First-principles data

Q: What does rev-vdW-DF2 give for the reaction cyclo[C(C(CH)(CH2))CCHC(CH3)CHCH]* + O* → cyclo[C(C(CH)(CH2))CCHC(CH2)CHCH]* + OH* on Ru(10-15) (remark: this method missed its lab check)?
A: The Ea relative to separately adsorbed reactants is 1.66 eV.

Task: estimate the r²SCAN+rVV10//rev-vdW-DF2 result for the reaction Al(CH3)3F* + MoOF3* → Al(CH3)2F* + MoO(CH3)F3* on Mo(110) (remark: the same calculation in rev-vdW-DF2 missed its lab check; a lower minimum lies just before the saddle; only an estimate, as no saddle converged; further bonds break past the saddle).
Answer: Ea relative to separately adsorbed reactants 0.29 eV

Task: estimate the r²SCAN+rVV10//rev-vdW-DF2 result for CHC(O)CHO* + O* -> CHC(O)CO* + OH* on Cu (111) (remark: the same calculation in rev-vdW-DF2 missed its lab check).
Answer: Ea relative to separately adsorbed reactants 0.96 eV

Task: estimate the optB88-vdW//rev-vdW-DF2 result for the reaction TaNI4* + H* → TaNI3* + HI* on N-terminated ε-TaN(10-11) (remark: the same calculation in rev-vdW-DF2 missed its lab check; only an estimate, as no saddle converged).
Answer: Ea relative to separately adsorbed reactants 2.49 eV

Q: What does optB88-vdW//rev-vdW-DF2 give for the Mo(NH)I3(a) + H(a) → Mo(NH)I2(a) + HI(a) step on a β-Mo2N(001) slab with both Mo and N in the terminating layer (remark: the same calculation in rev-vdW-DF2 missed its lab check; the program warned about an electronic state; close to its periodic image, so may depend on the cell's size; only an estimate, as no saddle converged)?
A: The Ea relative to separately adsorbed reactants is 2.35 eV.

Q: What does r²SCAN+rVV10//rev-vdW-DF2 give for the chlorine-transfer step Cp2ScCl* + AlCl3* → Cp2Sc* + AlCl4* on Al3Sc(111) with Al/Sc termination (remark: the same calculation in rev-vdW-DF2 missed its lab check; further bonds break past the saddle; the top lies below the separated reactants or products)?
A: The Ea relative to separately adsorbed reactants is 0.53 eV.

Task: estimate the r²SCAN+rVV10//rev-vdW-DF2 result for the reaction C2H5* + O* → CH3CH* + OH* on Ir(211) (remark: the same calculation in rev-vdW-DF2 missed its lab check).
Answer: Ea relative to separately adsorbed reactants 1.74 eV

Q: What does r²SCAN+rVV10//rev-vdW-DF2 give for the reaction CH2C(O)CHCHCHC* + O* → CH2C(O)CCHCHC* + OH* on Rh(211) (remark: the same calculation in rev-vdW-DF2 missed its lab check; the slab's lower magnetic state isn't used)?
A: The Ea relative to separately adsorbed reactants is 1.14 eV.

Task: estimate the r²SCAN+rVV10//rev-vdW-DF2 result for the reaction Ti(CH3)2Cl2* + H* → Ti(CH3)Cl2* + CH4* on Al-terminated Al3Ti(110) (remark: the same calculation in rev-vdW-DF2 missed its lab check).
Answer: Ea relative to separately adsorbed reactants 1.01 eV

Task: estimate the r²SCAN+rVV10//rev-vdW-DF2 result for the reaction IrF6* + Si* → IrF5* + SiF* on Si-terminated IrSi(011) (axes b < a < c) (remark: the same calculation in rev-vdW-DF2 missed its lab check; the path may rise further; only an estimate, as no saddle converged; further bonds break past the saddle).
Answer: Ea relative to separately adsorbed reactants 0.45 eV

Task: estimate the rev-vdW-DF2 result for the ALD surface step TiF2* + H* → TiF* + HF* on the Al-terminated γ-TiAl(110) slab (remark: this method missed its lab check; the saddle is only one stage's, and another may be higher; DFT didn't follow the whole path).
Answer: Ea relative to separately adsorbed reactants 2.76 eV

Task: estimate the rev-vdW-DF2 result for the surface reaction Si2H6* + F* → SiH3SiH2* + HF* on the Si-terminated Mo3Si(110) surface (remark: this method missed its lab check; an adsorbate has partly split).
Answer: Ea relative to separately adsorbed reactants 1.26 eV

Q: What does r²SCAN+rVV10//rev-vdW-DF2 give for the reaction H2* + Cl* → HCl* + H* on Si-terminated hexagonal MoSi2(10-11) (remark: the same calculation in rev-vdW-DF2 missed its lab check; the surface itself rearranges)?
A: The Ea relative to separately adsorbed reactants is 1.11 eV.

Task: estimate the optB88-vdW//rev-vdW-DF2 result for the reaction TiCl4* + Si* → TiCl3* + SiCl* on Si/Ti-terminated C54-TiSi2(131) (axes a < b < c) (remark: the same calculation in rev-vdW-DF2 missed its lab check; the barrier may be too low, as DFT didn't follow the whole path).
Answer: Ea relative to separately adsorbed reactants 0.89 eV

Q: What does optB88-vdW//rev-vdW-DF2 give for the reaction Ir(EtCp)(cod)* + H* → Ir(cod)* + EtCpH* on Al/Ir-terminated IrAl(110) (EtCpH: 1-ethylcyclopentadiene, cod: 1,5-cyclooctadiene) (remark: the same calculation in rev-vdW-DF2 missed its lab check; the path may rise further; a lower path, on which other bonds change too, may exist; only an estimate, as no saddle converged)?
A: The Ea relative to separately adsorbed reactants is 1.76 eV.

Task: estimate the RPBE//rev-vdW-DF2 result for CH3N(C)CH3* + O* -> CH3N(C)CH2* + OH* on W (110).
Answer: Ea relative to separately adsorbed reactants 1.54 eV